{"compound": "gas-phase reaction SbCl2(hmds) → SbCl2 + hmds", "system": "hmds: bis(trimethylsilyl)amido", "method": "a collision-limit estimate on r2SCAN-D4//PBE0-D3(BJ)", "remark": "not checked against measurements", "log10 of an upper bound on the high-pressure rate constant in s⁻¹ (200 °C)": -10.0, "log10 of an upper bound on the high-pressure rate constant in s⁻¹ (300 °C)": -4.6, "log10 of an upper bound on the high-pressure rate constant in s⁻¹ (400 °C)": -0.8}
{"compound": "gas-phase reaction MgCp2(NH2Me) → MgCp2 + MeNH2", "method": "a collision-limit estimate on r2SCAN-D4//PBE0-D3(BJ)", "remark": "not checked against measurements", "log10 of an upper bound on the high-pressure rate constant in s⁻¹ (200 °C)": 12.0, "log10 of an upper bound on the high-pressure rate constant in s⁻¹ (300 °C)": 12.9}
{"compound": "the gas-phase reaction NHCl2 → NCl2 + H", "method": "a collision-limit estimate on PBE0-D3(BJ)", "remark": "not checked against measurements", "log10 of an upper bound on the high-pressure rate constant in s⁻¹ (200 °C)": -18.4, "log10 of an upper bound on the high-pressure rate constant in s⁻¹ (300 °C)": -12.3, "log10 of an upper bound on the high-pressure rate constant in s⁻¹ (400 °C)": -8.0}
{"compound": "gas-phase reaction YCp2(iBu) → YCp2 + iBu", "method": "a collision-limit estimate on CCSD(T)//PBE0-D3(BJ)", "remark": "not checked against measurements; the program warned about an electronic state", "log10 of an upper bound on the high-pressure rate constant in s⁻¹ (200 °C)": -11.0, "log10 of an upper bound on the high-pressure rate constant in s⁻¹ (300 °C)": -5.4, "log10 of an upper bound on the high-pressure rate constant in s⁻¹ (400 °C)": -1.5}
{"compound": "gas-phase reaction [InCl2Br]2 → 2 InCl2Br", "method": "a collision-limit estimate on ωB97M-V//PBE0-D3(BJ)", "remark": "not checked against measurements", "log10 of an upper bound on the high-pressure rate constant in s⁻¹ (200 °C)": 5.4, "log10 of an upper bound on the high-pressure rate constant in s⁻¹ (300 °C)": 7.8, "log10 of an upper bound on the high-pressure rate constant in s⁻¹ (400 °C)": 9.5}
{"compound": "gas-phase reaction BH2(NEt2) → BH2 + NEt2", "method": "a collision-limit estimate on ωB97M-V//PBE0-D3(BJ)", "remark": "not checked against measurements", "log10 of an upper bound on the high-pressure rate constant in s⁻¹ (200 °C)": -41.6, "log10 of an upper bound on the high-pressure rate constant in s⁻¹ (300 °C)": -31.0, "log10 of an upper bound on the high-pressure rate constant in s⁻¹ (400 °C)": -23.5}
{"compound": "gas-phase reaction InMe2(OMe) → InMe2 + OMe", "method": "a collision-limit estimate on r2SCAN-D4//PBE0-D3(BJ)", "remark": "not checked against measurements", "log10 of an upper bound on the high-pressure rate constant in s⁻¹ (200 °C)": -15.2, "log10 of an upper bound on the high-pressure rate constant in s⁻¹ (300 °C)": -9.3, "log10 of an upper bound on the high-pressure rate constant in s⁻¹ (400 °C)": -5.1}
{"compound": "gas-phase reaction InMe2(OSiH3) → InMe2 + OSiH3", "method": "a collision-limit estimate on r2SCAN-D4//PBE0-D3(BJ)", "remark": "not checked against measurements", "log10 of an upper bound on the high-pressure rate constant in s⁻¹ (200 °C)": -25.7, "log10 of an upper bound on the high-pressure rate constant in s⁻¹ (300 °C)": -18.0, "log10 of an upper bound on the high-pressure rate constant in s⁻¹ (400 °C)": -12.5}
{"compound": "the gas-phase reaction PMe2Br → PMe2 + Br", "method": "a collision-limit estimate on CCSD(T)//PBE0-D3(BJ)", "remark": "not checked against measurements", "log10 of an upper bound on the high-pressure rate constant in s⁻¹ (200 °C)": -15.3, "log10 of an upper bound on the high-pressure rate constant in s⁻¹ (300 °C)": -9.7, "log10 of an upper bound on the high-pressure rate constant in s⁻¹ (400 °C)": -5.8}
{"compound": "the gas-phase reaction MoOBr4 → MoOBr3 + Br", "method": "a collision-limit estimate on r2SCAN-D4//PBE0-D3(BJ)", "remark": "not checked against measurements", "log10 of an upper bound on the high-pressure rate constant in s⁻¹ (200 °C)": 0.2, "log10 of an upper bound on the high-pressure rate constant in s⁻¹ (300 °C)": 3.2, "log10 of an upper bound on the high-pressure rate constant in s⁻¹ (400 °C)": 5.3}
{"compound": "gas-phase reaction Ag(hfac)(N2) → Ag(hfac) + N2", "system": "hfac: hexafluoroacetylacetonato", "method": "a collision-limit estimate on PBE0-D3(BJ)", "remark": "not checked against measurements; at the collision or kT/h limit", "log10 of an upper bound on the high-pressure rate constant in s⁻¹ (400 °C)": 13.1}
{"compound": "gas-phase reaction Se(iBu)2 → Se(iBu) + iBu", "method": "a collision-limit estimate on r2SCAN-D4//PBE0-D3(BJ)", "remark": "not checked against measurements", "log10 of an upper bound on the high-pressure rate constant in s⁻¹ (200 °C)": -6.9, "log10 of an upper bound on the high-pressure rate constant in s⁻¹ (300 °C)": -2.0, "log10 of an upper bound on the high-pressure rate constant in s⁻¹ (400 °C)": 1.4}
{"compound": "gas-phase reaction Ca(OiPr)2 → Ca(OiPr) + OiPr", "method": "a collision-limit estimate on r2SCAN-D4//PBE0-D3(BJ)", "remark": "not checked against measurements", "log10 of an upper bound on the high-pressure rate constant in s⁻¹ (200 °C)": -24.4, "log10 of an upper bound on the high-pressure rate constant in s⁻¹ (300 °C)": -16.9, "log10 of an upper bound on the high-pressure rate constant in s⁻¹ (400 °C)": -11.6}
{"compound": "gas-phase reaction Mg(OMe)2 → Mg(OMe) + OMe", "method": "a collision-limit estimate on ωB97M(2)//PBE0-D3(BJ)", "remark": "not checked against measurements", "log10 of an upper bound on the high-pressure rate constant in s⁻¹ (200 °C)": -23.5, "log10 of an upper bound on the high-pressure rate constant in s⁻¹ (300 °C)": -16.2, "log10 of an upper bound on the high-pressure rate constant in s⁻¹ (400 °C)": -11.1}
{"compound": "gas-phase reaction Sn(OH)2 → Sn(OH) + OH", "method": "a collision-limit estimate on ωB97M(2)//PBE0-D3(BJ)", "remark": "not checked against measurements", "log10 of an upper bound on the high-pressure rate constant in s⁻¹ (200 °C)": -27.3, "log10 of an upper bound on the high-pressure rate constant in s⁻¹ (300 °C)": -19.5, "log10 of an upper bound on the high-pressure rate constant in s⁻¹ (400 °C)": -14.0}
{"compound": "the gas-phase reaction Bi(SiMe3)Cl2 → BiCl2 + SiMe3", "method": "a collision-limit estimate on PBE0-D3(BJ)", "remark": "not checked against measurements", "log10 of an upper bound on the high-pressure rate constant in s⁻¹ (200 °C)": -5.6, "log10 of an upper bound on the high-pressure rate constant in s⁻¹ (300 °C)": -1.3, "log10 of an upper bound on the high-pressure rate constant in s⁻¹ (400 °C)": 1.7}
{"compound": "gas-phase reaction Mo(NtBu)2(OEt)2 → Mo(NtBu)2(OEt) + OEt", "method": "a collision-limit estimate on r2SCAN-D4//PBE0-D3(BJ)", "remark": "not checked against measurements", "log10 of an upper bound on the high-pressure rate constant in s⁻¹ (200 °C)": -20.0, "log10 of an upper bound on the high-pressure rate constant in s⁻¹ (300 °C)": -12.8, "log10 of an upper bound on the high-pressure rate constant in s⁻¹ (400 °C)": -7.7}
{"compound": "gas-phase reaction ZrCl3(NHMe) → ZrCl3 + NHMe", "method": "a collision-limit estimate on CCSD(T)//PBE0-D3(BJ)", "remark": "not checked against measurements", "log10 of an upper bound on the high-pressure rate constant in s⁻¹ (200 °C)": -25.1, "log10 of an upper bound on the high-pressure rate constant in s⁻¹ (300 °C)": -17.5, "log10 of an upper bound on the high-pressure rate constant in s⁻¹ (400 °C)": -12.2}
{"compound": "gas-phase reaction Zr(NHMe)4 → Zr(NHMe)3 + NHMe", "method": "a collision-limit estimate on ωB97M-V//PBE0-D3(BJ)", "remark": "not checked against measurements", "log10 of an upper bound on the high-pressure rate constant in s⁻¹ (200 °C)": -23.3, "log10 of an upper bound on the high-pressure rate constant in s⁻¹ (300 °C)": -15.9, "log10 of an upper bound on the high-pressure rate constant in s⁻¹ (400 °C)": -10.8}
{"compound": "gas-phase reaction AlMe2(SMe) → AlMe2 + SMe", "method": "a collision-limit estimate on r2SCAN-D4//PBE0-D3(BJ)", "remark": "not checked against measurements", "log10 of an upper bound on the high-pressure rate constant in s⁻¹ (200 °C)": -22.9, "log10 of an upper bound on the high-pressure rate constant in s⁻¹ (300 °C)": -15.8, "log10 of an upper bound on the high-pressure rate constant in s⁻¹ (400 °C)": -10.9}
{"compound": "gas-phase reaction Ti(NMe2)3 → Ti(NMe2)2 + NMe2", "method": "a collision-limit estimate on ωB97M(2)//PBE0-D3(BJ)", "remark": "not checked against measurements", "log10 of an upper bound on the high-pressure rate constant in s⁻¹ (200 °C)": -19.6, "log10 of an upper bound on the high-pressure rate constant in s⁻¹ (300 °C)": -12.8, "log10 of an upper bound on the high-pressure rate constant in s⁻¹ (400 °C)": -8.0}
{"compound": "gas-phase reaction GaCl2(SH) → GaCl2 + SH", "method": "a collision-limit estimate on PBE0-D3(BJ)", "remark": "not checked against measurements", "log10 of an upper bound on the high-pressure rate constant in s⁻¹ (200 °C)": -18.7, "log10 of an upper bound on the high-pressure rate constant in s⁻¹ (300 °C)": -12.4, "log10 of an upper bound on the high-pressure rate constant in s⁻¹ (400 °C)": -8.0}
{"compound": "gas-phase reaction NF2Cl → NF2 + Cl", "method": "a collision-limit estimate on CCSD(T)//PBE0-D3(BJ)", "remark": "not checked against measurements", "log10 of an upper bound on the high-pressure rate constant in s⁻¹ (200 °C)": 1.0, "log10 of an upper bound on the high-pressure rate constant in s⁻¹ (300 °C)": 3.7, "log10 of an upper bound on the high-pressure rate constant in s⁻¹ (400 °C)": 5.6}
{"compound": "gas-phase reaction [AlH2(SMe)]2 → 2 AlH2(SMe)", "method": "a collision-limit estimate on PBE0-D3(BJ)", "remark": "not checked against measurements", "log10 of an upper bound on the high-pressure rate constant in s⁻¹ (200 °C)": -2.0, "log10 of an upper bound on the high-pressure rate constant in s⁻¹ (300 °C)": 1.7, "log10 of an upper bound on the high-pressure rate constant in s⁻¹ (400 °C)": 4.3}
{"compound": "gas-phase reaction Co(CO)2(NO)(OH2) → Co(CO)2(NO) + H2O", "method": "a collision-limit estimate on PBE0-D3(BJ)", "remark": "not checked against measurements", "log10 of an upper bound on the high-pressure rate constant in s⁻¹ (200 °C)": 11.3, "log10 of an upper bound on the high-pressure rate constant in s⁻¹ (300 °C)": 12.3, "log10 of an upper bound on the high-pressure rate constant in s⁻¹ (400 °C)": 13.0}
{"compound": "gas-phase reaction CaBr2 → CaBr + Br", "method": "a collision-limit estimate on ωB97M-V//PBE0-D3(BJ)", "remark": "not checked against measurements", "log10 of an upper bound on the high-pressure rate constant in s⁻¹ (200 °C)": -30.7, "log10 of an upper bound on the high-pressure rate constant in s⁻¹ (300 °C)": -22.5, "log10 of an upper bound on the high-pressure rate constant in s⁻¹ (400 °C)": -16.7}
{"compound": "gas-phase reaction [Mg(tBu)2]2 → 2 Mg(tBu)2", "method": "a collision-limit estimate on PBE0-D3(BJ)", "remark": "not checked against measurements", "log10 of an upper bound on the high-pressure rate constant in s⁻¹ (200 °C)": 6.4, "log10 of an upper bound on the high-pressure rate constant in s⁻¹ (300 °C)": 8.8, "log10 of an upper bound on the high-pressure rate constant in s⁻¹ (400 °C)": 10.4}
{"compound": "gas-phase reaction GaMe2(O2CH) → GaMe2 + O2CH", "method": "a collision-limit estimate on r2SCAN-D4//PBE0-D3(BJ)", "remark": "not checked against measurements", "log10 of an upper bound on the high-pressure rate constant in s⁻¹ (200 °C)": -30.4, "log10 of an upper bound on the high-pressure rate constant in s⁻¹ (300 °C)": -21.7, "log10 of an upper bound on the high-pressure rate constant in s⁻¹ (400 °C)": -15.6}
{"compound": "gas-phase reaction Si(NMe2)3(dmae) → Si(NMe2)3 + dmae", "system": "dmae: 2-dimethylaminoethoxo", "method": "a collision-limit estimate on r2SCAN-D4//PBE0-D3(BJ)", "remark": "not checked against measurements", "log10 of an upper bound on the high-pressure rate constant in s⁻¹ (200 °C)": -27.1, "log10 of an upper bound on the high-pressure rate constant in s⁻¹ (300 °C)": -18.5, "log10 of an upper bound on the high-pressure rate constant in s⁻¹ (400 °C)": -12.5}
{"compound": "the gas-phase reaction [GaCl2(OtBu)]2 → 2 GaCl2(OtBu)", "method": "a collision-limit estimate on PBE0-D3(BJ)", "remark": "not checked against measurements", "log10 of an upper bound on the high-pressure rate constant in s⁻¹ (200 °C)": -5.5, "log10 of an upper bound on the high-pressure rate constant in s⁻¹ (300 °C)": -0.9, "log10 of an upper bound on the high-pressure rate constant in s⁻¹ (400 °C)": 2.3}
{"compound": "gas-phase reaction Pb(NH2)4 → Pb(NH2)3 + NH2", "method": "a collision-limit estimate on PBE0-D3(BJ)", "remark": "not checked against measurements", "log10 of an upper bound on the high-pressure rate constant in s⁻¹ (200 °C)": -2.2, "log10 of an upper bound on the high-pressure rate constant in s⁻¹ (300 °C)": 1.4, "log10 of an upper bound on the high-pressure rate constant in s⁻¹ (400 °C)": 3.9}
{"compound": "the gas-phase reaction Ge(dmae)2 → Ge(dmae) + dmae", "system": "dmae: 2-dimethylaminoethoxo", "method": "a collision-limit estimate on PBE0-D3(BJ)", "remark": "not checked against measurements", "log10 of an upper bound on the high-pressure rate constant in s⁻¹ (200 °C)": -19.4, "log10 of an upper bound on the high-pressure rate constant in s⁻¹ (300 °C)": -12.3, "log10 of an upper bound on the high-pressure rate constant in s⁻¹ (400 °C)": -7.3}